crystal; symmetry; method; energy of formation [eV/atom]
Sm2OS2; P21/c; r2SCAN meta-GGA; -2.92